formula	symmetry	system	method	remark	result	expt.
FeCuS<sub>2</sub>	C2	-	HSE06	-	computed band gap 0.00 eV	FeCuS2 (chalcopyrite, I-42d): band gap 0.53 eV
AlOsMn	P4/nmm	-	r2SCAN	-	DOS within ~0.2 eV of E<sub>F</sub> 0.826 states/eV per atom; VRH shear modulus G 146.9 GPa; Young's modulus (Voigt–Reuss–Hill average) 370.6 GPa; second-order elastic constant C<sub>11</sub> 416.0 GPa; second-order elastic constant C<sub>12</sub> 176.8 GPa; second-order elastic constant C<sub>13</sub> 205.2 GPa	-
NiAu2Si	I4/mmm	-	vdW-DF3-opt2	-	volume per atom 14.9 A^3/atom	-
Ta<sub>2</sub>Si<sub>3</sub>C<sub>5</sub>	P3m1	-	HSE06	-	volume per atom 11.8 A^3/atom	-
KRbO<sub>2</sub>	C2/c	+2.25% uniaxial strain along [001], other dimensions held	HLE16	-	computed band gap 3.73 eV	-
MgSb<sub>2</sub>O<sub>6</sub>	P-31m	-	PBEsol	-	effective mass of electrons 0.30 m0	-
CaVZnF6	P312	+2.4% biaxial strain in the (0001) plane	PBEsol+DMFT	-	largest lasting magnetic moment of any d shell in the paramagnetic regime 2.992 μB; largest instantaneous d-shell magnetic moment 3.020 μB	-
HgCa<sub>2</sub>Si	Fm-3m	-	MACE-MPA-0 (machine-learned potential)	-	polycrystalline P-wave velocity 3.866 km/s; v<sub>t</sub> (polycrystal) 2.304 km/s; θ<sub>D</sub>^el 259.6 K	-
Mg<sub>2</sub>BaSb<sub>2</sub>	I4/mmm	-	HSE06	-	computed band gap 0.88 eV	-
In<sub>2</sub>Na<sub>2</sub>TeSe<sub>3</sub>	C2	-	r2SCAN	-	lowest Γ-point phonon frequency excluding acoustic modes (imaginary reported as negative) 46.65 cm⁻¹	-
RhV<sub>4</sub>	I4/m	-	PBEsol	without LO-TO splitting	top zone-centre optical mode 313 cm⁻¹	-
GaInCdSe<sub>2</sub>Te<sub>2</sub>	C2	-	PET-MAD-S 1.6 (machine-learned potential)	-	VRH shear modulus G 16.05 GPa; Young's modulus (Voigt–Reuss–Hill average) 40.82 GPa; ν<sub>VRH</sub> 0.272; polycrystalline P-wave velocity 3.087 km/s; v<sub>t</sub> (polycrystal) 1.728 km/s; θ<sub>D</sub>^el 181.6 K	-
Ba<sub>2</sub>Te<sub>2</sub>SeS	P1	-2.4% biaxial strain in the (001) plane	HSE06	-	computed direct gap E<sub>g</sub>,dir 1.528 eV; mean in-plane normal stress in the tension-positive convention -1.397 GPa	-
AlIn<sub>2</sub>Sc<sub>2</sub>N<sub>5</sub>	R3m	at 8 GPa	DD-r2SCANH	-	computed band gap 3.16 eV	-
MoB<sub>3</sub>	R-3m	-	r2SCAN	-	volume per atom 9.2 A^3/atom	-
HgAu<sub>2</sub>GeS<sub>2</sub>Te<sub>2</sub>	C2	on the lattice of Ag2HgGeS2Te2	PBEsol	without LO-TO splitting	top zone-centre optical mode 314 cm⁻¹	-